r2SCAN+rVV10 predicts that a surface Ru atom (bonded to 9 Ru, and to C and Ru of the adsorbate; level with the adsorbate-free surface's top heavy atom) beside reacted Ru(EtCp)2 (rearranged) on pristine Ru(0001) (θ = 0.99 nm⁻²) (remark: other products may be lower) has a shortest bond length Ru-Ru of 2.58 Å, a longest bond length Ru-Ru of 2.78 Å, a bond length Ru-C (to the adsorbate) of 2.15 Å and a bond length Ru-Ru (to the adsorbate) of 2.64 Å.